DFT results

[transition-state theory on rev-vdW-DF2//r²SCAN+rVV10] amorphous TiO2 film surface with an areal OH density of 4.1/nm², (benzene)(1,3-cyclohexadiene)ruthenium adsorbed, A = 1.46 nm² per cell (remark: not checked against measurements; one patch of a glass that a learned potential made): Arrhenius activation energy for molecular desorption (250 °C) = 0.84 eV, decadic logarithm of the molecular desorption rate constant in s⁻¹ at 150 °C = 7.8, decadic logarithm of the molecular desorption rate constant in s⁻¹ at 250 °C = 9.7, decadic logarithm of the molecular desorption rate constant in s⁻¹ at 350 °C = 11.0, decadic logarithm of the molecular desorption rate constant in s⁻¹ at 450 °C = 11.9
[r²SCAN + T-matrix and Boltzmann transport] zinc-blende GeSi, Be_Ge center, ordered approximant, net defect charge -2 e, 1×10²⁶ defects/m³, e-ph scattering omitted (remark: this method missed its lab check on dopants that give free carriers; the real, disordered material conducts heat much less well): κ_lat at room temperature with the defects modeled as pure mass disorder = 83.0 W/(m K), κL (300 K, defect IFC perturbation only) = 103 W/(m K)
[LAK with a full core hole on r²SCAN geometries] amorphous In-Ga-Zn-O (In:Ga:Zn = 3:1:2), O atom (neighbours Zn at 1.96 Å (which has 4 O), In at 2.07 Å (5 O), In at 2.34 Å (6 O)), sample 3, generated by quenching, no defect introduced, smeared by 1 eV, energy axis anchored to the peak position measured for ZnO (remark: such values missed their lab check; a learned potential made the glass): O K-edge absorption onset at a cross section of 0.25 Mb = 530.71 eV, centre of gravity of the oxygen K-edge X-ray absorption spectrum over 528–548 eV = 538.02 eV, energy of the 1st of 3 peaks in the oxygen K-edge X-ray absorption spectrum = 532.8 eV, energy of the 2nd of 3 maxima in the oxygen K-edge X-ray absorption spectrum = 536.3 eV, O K-edge XAS peak energy E_peak (3rd of 3) = 543.1 eV
[ωB97X-D3(BJ)] the gas-phase oxidative addition Ir(acac)(cod) + H2O → IrH(acac)(cod)(OH), acac: acetylacetonate, cod: 1,5-cyclooctadiene: Ir partial charge in the first reactant (Hirshfeld scheme) = 0.20 e, bond distance d(O–H) (reactant 2, reacting bond) = 0.96 Å, Mayer bond index for the O-H bond that reacts in the second reactant = 1.00, q(O) (Hirshfeld, second reactant) = -0.33 e
[DFT (r2SCAN)] Ga-Zn-O in the amorphous phase (Ga:Zn at. ratio 2:1), 11 O atoms (those within 4 Å of the defect) at interstitial H (charge -1; as H on metal; nearest metals Zn at 1.6 Å, Zn at 1.7 Å, Zn at 2.4 Å, Zn at 2.8 Å and Ga at 3.5 Å) (remark: not checked against measurements; a learned potential made the glass; usually not the lowest form at this charge; includes a lasting rearrangement of the glass; without the cell's charged background, about 0.2 eV higher per unit of positive charge): mean initial-state ΔEB(O 1s) relative to the same atoms with no defect = -0.03 eV
[ωB97M-V/SMD//B3LYP-D4] Si–Si backbond rupture by F⁻ in an aqueous medium at a Si(100) site modeled as SiH2-Si on an edge of a Si10 cage with H termination, microsolvated by 3 additional H2O, c(etchant) = 1 mol/L, direct path without an adduct (remark: this method missed its lab check): relative Gibbs energy of the pre-reactive complex (25 °C, separated reactants as zero) = 32.4 kJ/mol, free energy of activation for step 1 (Si-Si bond rupture with Si-F bond formation) relative to the separate reactants at 25 °C = 85.5 kJ/mol, relative free energy of the post-cleavage intermediate carrying a new group on its center (25 °C, sum of isolated reactants set to zero) = 69.5 kJ/mol, ΔG_TS2 (Si-O bond forming + H transfer, T = 25 °C, relative to the free reactants) = 94.3 kJ/mol, G(product complex) − G(separated reactants) at 25 °C = -18.9 kJ/mol
[r²SCAN+rVV10//rev-vdW-DF2] Mo(H2O)(NH2) adsorbed on Mo/N-terminated β-Mo2N(001) (remark: the same calculation in rev-vdW-DF2 missed its lab check): ΔE_form (ref. Mo(s), NH3(g), H2O(g), H2(g)) = -0.57 eV
[transition-state theory on r²SCAN-D4//PBE0-D3(BJ)] gas-phase reaction W(NtBu)2(OiPr)2 → W(NtBu)2H(OiPr) + Me2CO (remark: not checked against measurements): log10 k∞ (s⁻¹) at 200 °C = -3.8, log10 k∞ (s⁻¹) at 300 °C = -0.8, log10 k∞ (s⁻¹) at 400 °C = 1.4
[DFT (r2SCAN)] wurtzite gallium mononitride, Au_Ga center, net spin moment: 2 μB for charge 0, 1 μB for charge -1: mass-weighted structural difference ΔQ = (Σ mi ΔR_i²)^½ between charge states 0 and -1 = 2.49 amu^½ Å, largest shift in atomic position between the relaxed 0 and -1 charge states = 0.15 Å
[r²SCAN+rVV10] α-cristobalite SiO2(101) with 4.9 single silanols per nm², C atom (bonded to 2 H, C and Al; C-C 1.54 Å, C-Al 1.98 Å) of intact adsorbed Al(iBu)3, coverage 0.61 per nm²: carbon–hydrogen bond length = 1.10 Å, vertical position with respect to the top non-H surface atom prior to adsorption = 2.6 Å
[ωB97M-V//ωB97X-D3(BJ)] the gas-phase dissociation In(NEtMe)3⁺ → In(NEtMe)2⁺ + NEtMe (remark: not checked against measurements): ΔE_diss(0 K) = 1.61 eV
[r²SCAN+rVV10] hydroxylated (0001) surface of α-Al2O3 at a bridging OH coverage of 15.3 nm⁻², band of the O-H stretch of weakly hydrogen-bonded OH bonded to two Al (3 modes per cell) at the reacting site before the step O-H* + O-HfCl3* → (O)2HfCl2* + HCl (earlier: HfCl4 binds at O-H and loses Cl as HCl), in-plane cell area of 1.4 nm²: average length of the stretching bonds = 0.964 Å, longitudinal interatomic force constant (Cartesian IFC) of the bond = 47.5 eV/Å², H···Cl hydrogen-bond length = 2.30 Å
[scalar-relativistic Hartree-Fock] isolated neutral H–Lu atom pair, lowest-energy state found, with respect to the isolated atoms (remark: not checked against measurements): interaction potential at an internuclear distance of 0.3 Å = 483.0 eV, interaction potential at an internuclear distance of 0.35 Å = 329.3 eV, interaction potential at an internuclear distance of 0.4 Å = 233.2 eV, interaction potential at an internuclear distance of 0.45 Å = 169.3 eV, interaction potential at an internuclear distance of 0.5 Å = 125.1 eV, interaction potential at an internuclear distance of 0.6 Å = 70.95 eV
[PBE0-D3(BJ)] the gas-phase reaction Sc(acac)3 → Sc(acac)2 + acac, acac: acetylacetonato (remark: not checked against measurements; the functionals disagree widely): reaction enthalpy for bond cleavage at 298 K = 434.7 kJ/mol, entropy of reaction at 298 K and 1 bar = 199 J/(mol K)
[r²SCAN+rVV10] Pca2_1 ZrO2 (010) slab in vacuum (6 cation layers), polarization axis c, -3% applied biaxial strain, adsorbate-free (remark: not checked against measurements): distance between cation planes 1 and 2, counting from the side with the higher vacuum potential = 2.689 Å, distance between cation planes 2 and 3, counting from the side with the higher vacuum potential = 2.768 Å, distance between cation planes 3 and 4, counting from the side with the higher vacuum potential = 2.412 Å, distance between cation planes 4 and 5, counting from the side with the higher vacuum potential = 2.756 Å, distance between cation planes 5 and 6, counting from the side with the higher vacuum potential = 2.651 Å
[r²SCAN+rVV10] polar o-HfO2 with 18.8% of the cations replaced by Cr and 4.69% of the O sites left vacant as compensation, cell and ions relaxed to zero stress, single Hf26Cr6O61 SQS cell (remark: not checked against measurements): average high-frequency dielectric constant ε∞ = 4.86
[transition-state theory on r²SCAN+rVV10] non-crystalline Al2SiO5, reaction Si-O + NH3 → Si-NH2 + H-O of one molecule with one Si-O bond, breaking one 1.6 Å bond picked to give a low-energy product, where the target Si has 4 bonds to O and the outgoing O has 1 to Si and 1 to Al, meeting at 156° (remark: not checked against measurements; a learned potential made the glass; other bonds change too; the search is unsure in glasses with a metal; the highest of 3 saddles; includes the molecule's move from another atom, where it may react more easily; rough, as the saddle's unstable mode wasn't resolved; a higher saddle may lie on the way; no tunnelling or back reaction): intrinsic rate constant at 400 °C with the molecule in place at the bond (log10 of the value in s⁻¹) = -5.1, intrinsic rate constant at 900 °C with the molecule in place at the bond (log10 of the value in s⁻¹) = 2.2
[B2GP-PLYP-D3(BJ)//ωB97X-D3(BJ)] the gas-phase dissociative ionization e⁻ + HfCp2(OMe) → HfCp2⁺ + OCH3 + 2 e⁻ (remark: not checked against measurements): thermochemical threshold at 0 K = 10.44 eV
[DFT (r2SCAN)] amorphous In-Ga-Zn-O (In:Ga:Zn = 4:1:1), O atom (bonded to 4 In; 2.31 Å from the defect) at interstitial H (charge +1; as a hydroxyl; nearest metals In at 2.5 Å, In at 2.6 Å, In at 2.8 Å, Ga at 3.1 Å and In at 3.1 Å) (remark: not checked against measurements; a learned potential made the glass; without the cell's charged background, about 0.2 eV higher per unit of positive charge; with the core hole its sign may differ): initial-state chemical shift of the O 1s binding energy from its mean in the defect-free film = 0.20 eV, change in the atom's initial-state O 1s binding energy on introducing the defect = 0.12 eV
[rev-vdW-DF2//r²SCAN+rVV10] otherwise hydrogen-covered silicon (001)-(2×1) surface with SB steps in the nonrebonded configuration, reaction SiH3CH3(g) → SiH3* + CH3* (dissociative adsorption) at two neighbouring atoms of a step's edge (bare Si and bare Si), A = 4.73 nm² per surface cell (remark: not checked against measurements; its electronic state is in doubt): adsorption energy before reaction (negative if bound) = -0.28 eV
[ωB97M-V//PBE0-D3(BJ)] the gas-phase reaction Al(OAc)3 → Al(OAc)2 + OAc (remark: not checked against measurements): reaction enthalpy for bond cleavage at 298 K = 603.8 kJ/mol, reaction free energy at 298 K and 1 bar = 543 kJ/mol, reaction free energy at 500 K and 1 bar = 501 kJ/mol, reaction free energy at 700 K and 1 bar = 460 kJ/mol
[binary-encounter-Bethe (BEB) theory on Hartree-Fock orbitals with an ωB97M-V threshold] gaseous HfOI, name: iodooxohafnium (remark: not checked against measurements; Hartree-Fock's electronic state may differ from DFT's): maximum total ionisation cross section by electron impact = 11.0 Å², electron energy E_max at peak ionization cross section = 61 eV
[HSE06 on r²SCAN geometries] amorphous In-Ga-Zn-O (In:Ga:Zn = 1:1:4), O atom (bonded to 1 Ga and 2 Zn at 1.84 to 1.95 Å), defect-free quenched configuration #3 (remark: such values missed their lab check; a learned potential made the glass): ¹⁷O quadrupole coupling C_Q (eQV_zz/h) = 4.85 MHz
[LAK ΔSCF on r²SCAN geometries] amorphous InGaZnO4 of low density (4.75 g/cm³), O atom (neighbours Zn at 1.90 Å (which has 4 O), In at 2.07 Å (4 O), In at 2.15 Å (5 O); 2.91 Å from the defect) at an O vacancy holding two H (charge 0; as two H on metals; the missing O was bonded to 2 In and 1 Ga; nearest metals Ga at 1.9 Å, In at 2.3 Å, In at 2.3 Å, In at 3.5 Å and Zn at 4.0 Å) (remark: not checked against measurements; a learned potential made the glass): ΔEB(O 1s) with respect to the pristine-film O average = -0.26 eV